Calculated properties

formula & system & method & remark & E$_{t}$ − E$_{V}$ (+2/+1, ML WS$_{2}$) [eV] \\
\hline
tungsten on the hafnium site near the a-HfO$_{2}$/1L-WS$_{2}$ interface & 2.3 Å from interface 1 in a-HfO$_{2}$, coordinated by 6 O & r2SCAN+rVV10 & one site in one model; one charge is only metastable; not converged with the cell's size; the same calculation in HSE06 missed its lab check & 2.20 \\